DFT results

At the SevenNet-0 (machine-learned potential) level, Au4In7Sb (gold indium antimonide) in R3m (remark: without LO-TO splitting) shows a highest optical phonon frequency at Γ of 106 cm-1.

According to SCAN, Li2InSb (lithium indium antimonide) in P4/mmm (+0.8% biaxial strain in the (001) plane) has a D(E) averaged from about 0.2 eV below to about 0.2 eV above E_F of 0.275 states/eV per atom and an average v_F of 10.84 10⁵ m/s.

At the r2SCAN level, rock-salt germanium selenide in Fm-3m shows an isotropic aggregate V_P of 4.754 km s⁻¹, a transverse sound velocity v_t of the polycrystalline aggregate of 2.938 km s⁻¹ and a Debye temperature Θ_D from the average sound velocity of 343.6 K.

At the r2SCAN level, Nb2CAs MAX phase shows a wavenumber of the lowest-lying optical phonon at the Brillouin zone centre (negative if imaginary) of 113.2 cm-1.